Computed values

Task: estimate the HSE result for YScMg (I4mm) (remark: doubtful: the average over energy may be far from the value at the Fermi level itself, and can even change the other way).
Answer: N(E) within ~0.2 eV of EF 0.695 states/eV per atom

Q: What does GGA-PBEsol give for MnEuSbF (Pmmn)?
A: The distance from F to its farthest first-shell neighbor is 2.489 angstrom.

In the lab, La2Se3 (I-43d) shows a band gap of 2.3 eV.
Q: What does r²SCAN+SOC give for La2Se3 (R-3c)?
A: The theoretical bandgap energy is 2.63 eV.

Task: estimate the r²SCAN result for SnMg2GeN4 (Pmn21) (-1% [100] uniaxial strain).
Answer: atomic volume 12.7 Å³ per atom